Compound	Symmetry	Case	Functional	Remark	DOS within ~0.2 eV of EF [states/eV per atom]
TaWTiN3	#174	fixed TaWMoN3 cell	PBE	doubtful	0.132